DFT results

1. potassium tin arsenide (KSn3As3) (No. 62), (001) slab: RPBE (remark: on (001), C nearest to K, O to K and Sn) DFT-RPBE energy of side-by-side CO2 dissociation products 0.80 eV
2. indium bismuth telluride (In2BiTe) (No. 164), (0001) slab: RPBE (remark: on (0001), C nearest to Te, O to In and Te) DFT-RPBE energy of side-by-side CO2 dissociation products 2.56 eV
3. Sm2Cd7 (P-3m1), (0001) surface: RPBE (remark: on (0001), C nearest to Cd, O to Cd and Sm) DFT-RPBE energy of side-by-side CO2 dissociation products 0.76 eV
4. TaAs (I41md), (001) surface: RPBE (remark: on the Ta side of (001), next to Ta) DFT-RPBE energy of side-by-side CO2 dissociation products -3.49 eV